Simulation summary

A neutral Ir antisite on the Ni site (Ir(Ni)) in orthorhombic Hf5IrNi2 (space group #69) (32 atoms/cell) was studied in vdW-DF2, where its DOS within ~0.4 eV of EF equals 0.993 states/eV per atom.